Computed values

Q: What does DFT-HSE06 give for a Nb-on-Zr substitution complexed with a F-on-O substitution in m-ZrO2 (charge 0, spin 1, on the O site with 3 Zr at a mean 2.09 Å, about C1 symmetry, nucleus: O with 3 Zr at 2.14 to 2.24 Å and 1 Nb at 2.18 Å, 2.18 Å from the atom with the most spin)?
A: The smallest-magnitude principal value of the ¹⁷O hyperfine tensor is 0.08 MHz, the intermediate-magnitude principal value of the ¹⁷O hyperfine tensor is 1.55 MHz, the ¹⁷O A-tensor eigenvalue of largest magnitude is 5.39 MHz and the core correction A1c to the ¹⁷O Fermi-contact hyperfine coupling is 0.96 MHz.

Task: estimate the DFT-HSE06 result for a Mg-on-Hf substitution complexed with a F-on-O substitution in ordered Hf0.5Zr0.5O2 (Pc) (polar orthorhombic phase, Hf and Zr in alternate (001) planes, charge 0, spin 1/2, on the O site with 1 Hf and 2 Zr at a mean 2.11 Å, about C1 symmetry, nucleus: O with 2 Hf at 2.02 to 2.21 Å and 1 Zr at 2.17 Å, 2.6 Å from the atom with the most spin) (remark: this charge is never the stable one).
Answer: smallest-magnitude principal value of the ¹⁷O hyperfine tensor -1.44 MHz, intermediate-magnitude principal value of the ¹⁷O hyperfine tensor -1.68 MHz, ¹⁷O A-tensor eigenvalue of largest magnitude -38.1 MHz and core correction A1c to the ¹⁷O Fermi-contact hyperfine coupling 10.2 MHz

Q: What does DFT-HSE06 give for a Mg-site vacancy complexed with a Ti-on-Mg substitution in MgO (charge -2, spin 1, about C2v symmetry, nucleus: O with 5 Mg at 2.02 to 2.11 Å and 1 Ti at 2.20 Å, 2.2 Å from the atom with the most spin, mean of 2 alike)?
A: The smallest-magnitude principal value of the ¹⁷O hyperfine tensor is -0.37 MHz, the intermediate-magnitude principal value of the ¹⁷O hyperfine tensor is -0.62 MHz, the ¹⁷O A-tensor eigenvalue of largest magnitude is 4.60 MHz and the core correction A1c to the ¹⁷O Fermi-contact hyperfine coupling is 1.54 MHz.

Q: What does DFT-HSE06 give for Si on Y's site next to Zr on Y's site in cubic Y2O3 (Ia-3) (charge +1, spin 1/2, on the Y site with 6 O at a mean 2.28 Å and the Y site with 6 O at a mean 2.28 Å, about C1 symmetry, nucleus: O with 1 Zr at 2.19 Å and 3 Y at 2.25 to 2.34 Å, 2.19 Å from the atom with the most spin) (remark: this charge is never the stable one)?
A: The smallest-magnitude principal value of the ¹⁷O hyperfine tensor is -5.31 MHz, the intermediate-magnitude principal value of the ¹⁷O hyperfine tensor is -5.66 MHz, the ¹⁷O A-tensor eigenvalue of largest magnitude is -13.0 MHz and the core correction A1c to the ¹⁷O Fermi-contact hyperfine coupling is 1.37 MHz.